DFT results

- Ni replacing W at the (112)[1-10] STGB in C11b WSi2, 1 solute atom per 0.82 nm²: RPBE (remark: not checked against measurements) min E_seg vs. substitutional solute in bulk WSi2 (E_seg < 0: segregation favored) -0.45 eV